Computed values

Crystal & Method & Remark & Result \\
\hline
MoSeTe on WSeTe & r2SCAN+rVV10 with HSE06 band edges & - & electron barrier from WSeTe into MoSeTe -0.196 eV \\
MoSeTe on Mo0.25W0.75Se2 & r2SCAN+rVV10 with HSE06 band edges & - & electron barrier from Mo$_{0.25}$W$_{0.75}$Se$_2$ into MoSeTe 0.172 eV \\
bilayer with WSe$_2$ on top of MoS$_2$ & r2SCAN+rVV10 with HSE06 band edges & - & electron barrier from MoS$_2$ into WSe$_2$ 0.639 eV \\
bilayer with Bi$_2$Se$_3$ on top of HfSeS & r2SCAN+rVV10 with HSE06 band edges & - & electron barrier from HfSeS into Bi$_2$Se$_3$ -0.694 eV \\
HgI2 on PbBi2Te4 & r2SCAN+rVV10 with HSE06 band edges & - & electron barrier from PbBi$_2$Te$_4$ into HgI$_2$ 1.08 eV \\
PbI2 on WSTe & r2SCAN+rVV10 with HSE06 band edges & - & electron barrier from WSTe into PbI$_2$ -1.28 eV \\
bilayer with MoSeS on top of PtSeTe & r2SCAN+rVV10 with HSE06 band edges & - & electron barrier from PtSeTe into MoSeS -0.507 eV \\
bilayer with HfSeS on top of SnS & r2SCAN+rVV10 with HSE06 band edges & - & electron barrier from SnS into HfSeS -1.54 eV \\
bilayer with GeSe on top of GaTe & r2SCAN+rVV10 with HSE06 band edges & - & electron barrier from GaTe into GeSe 0.406 eV \\
bilayer with SnS on top of HgI$_2$ & r2SCAN+rVV10 with HSE06 band edges & - & electron barrier from HgI$_2$ into SnS 0.868 eV \\
bilayer with WSe$_2$ on top of WS$_2$ & r2SCAN+rVV10 with HSE06 band edges & - & electron barrier from WS$_2$ into WSe$_2$ 0.278 eV \\
MgBr2 on MoSeTe & r2SCAN+rVV10 with HSE06 band edges & - & electron barrier from MoSeTe into MgBr$_2$ 1.22 eV \\
bilayer with GaTe on top of HfS$_2$ & r2SCAN+rVV10 with HSE06 band edges & - & electron barrier from HfS$_2$ into GaTe 1.29 eV \\
SnO on MoS2 & r2SCAN+rVV10 with HSE06 band edges & - & electron barrier from MoS$_2$ into SnO 1.89 eV \\
bilayer with WSSe on top of BiOBr & r2SCAN+rVV10 with HSE06 band edges & - & electron barrier from BiOBr into WSSe 1.52 eV \\
bilayer with LaOI on top of BiOI & r2SCAN+rVV10 with HSE06 band edges & - & electron barrier from BiOI into LaOI 2.29 eV \\
bilayer with CaI$_2$ on top of WSe$_2$ & r2SCAN+rVV10 with HSE06 band edges & - & electron barrier from WSe$_2$ into CaI$_2$ 1.06 eV \\
bilayer with HfS$_3$ on top of SnSe$_2$ & r2SCAN+rVV10 with HSE06 band edges & - & electron barrier from SnSe$_2$ into HfS$_3$ 0.382 eV \\
PbI2 on In2Se3-tet & r2SCAN+rVV10 with HSE06 band edges & - & electron barrier from In$_2$Se$_3$-tet into PbI$_2$ -0.274 eV \\
bilayer with MoTeS on top of MoS$_2$ & r2SCAN+rVV10 with HSE06 band edges & - & electron barrier from MoS$_2$ into MoTeS -0.570 eV \\
bilayer with HfSe$_3$ on top of MoSi$_2$N$_4$ & r2SCAN+rVV10 with HSE06 band edges & - & electron barrier from MoSi$_2$N$_4$ into HfSe$_3$ -1.04 eV \\
bilayer with MoTe$_2$ on top of PtTe$_2$ & r2SCAN+rVV10 with HSE06 band edges & - & electron barrier from PtTe$_2$ into MoTe$_2$ 0.115 eV \\
bilayer with HfS$_2$ on top of MoTe$_2$ & r2SCAN+rVV10 with HSE06 band edges & - & electron barrier from MoTe$_2$ into HfS$_2$ -1.04 eV \\
bilayer with BN on top of MoS$_2$ & r2SCAN+rVV10 with HSE06 band edges & - & electron barrier from MoS$_2$ into BN 3.11 eV \\
bilayer with SnSb$_2$Te$_4$ on top of ZrS$_3$ & r2SCAN+rVV10 with HSE06 band edges & - & electron barrier from ZrS$_3$ into SnSb$_2$Te$_4$ 0.0975 eV \\
bilayer with Bi$_2$Se$_3$ on top of phosphorene & r2SCAN+rVV10 with HSE06 band edges & unreliable, as it has next to no gap & electron barrier from phosphorene into Bi$_2$Se$_3$ -1.53 eV \\
bilayer with WTeS on top of SnSe & r2SCAN+rVV10 with HSE06 band edges & - & electron barrier from SnSe into WTeS -1.06 eV \\
bilayer with SnSe$_2$ on top of BiOBr & r2SCAN+rVV10 with HSE06 band edges & - & electron barrier from BiOBr into SnSe$_2$ -0.193 eV \\
bilayer with PtSe$_2$ on top of ZrS$_2$ & r2SCAN+rVV10 with HSE06 band edges & - & electron barrier from ZrS$_2$ into PtSe$_2$ 0.821 eV \\
AlOCl on MoO3 & r2SCAN+rVV10 with HSE06 band edges & - & electron barrier from MoO$_3$ into AlOCl 5.21 eV \\
bilayer with MoSTe on top of Bi$_2$Se$_3$ & r2SCAN+rVV10 with HSE06 band edges & unreliable, as it has next to no gap & electron barrier from Bi$_2$Se$_3$ into MoSTe 1.77 eV \\
bilayer with ZrSeS on top of antimonene & r2SCAN+rVV10 with HSE06 band edges & unreliable, as it has next to no gap & electron barrier from antimonene into ZrSeS -1.27 eV \\